We ran r2SCAN meta-GGA on monoclinic SnTc2O6 [C2/m, No. 12] and found that its formation enthalpy is -1.70 eV/atom. We ran r²SCAN+rVV10 on trigonal Hg2Ni3PdS6 [P-3m1, No. 164] and found that its formation enthalpy is -0.39 eV/atom. When orthorhombic As2TeSe2 [Cmc2_1, No. 36] is calculated with r²SCAN+rVV10, the formation enthalpy is -0.05 eV/atom. When VNiSb2 [P-3m1] is calculated with r²SCAN+rVV10, the formation enthalpy is -0.20 eV/atom. We ran r2SCAN meta-GGA on hexagonal CsHfTe3 [P6_3/mmc, No. 194] and found that its formation enthalpy is -1.01 eV/atom. We ran DFT (PBE) on tetragonal BaU2S4 [I-42d, No. 122] and found that its formation enthalpy is -1.52 eV/atom. When CsMoBr3 [P-6m2] is calculated with r²SCAN+rVV10, the formation enthalpy is -1.08 eV/atom. When rhombohedral Ba3Dy4O9 [R32, No. 155] is calculated with DFT (PBE), the formation enthalpy is -3.17 eV/atom.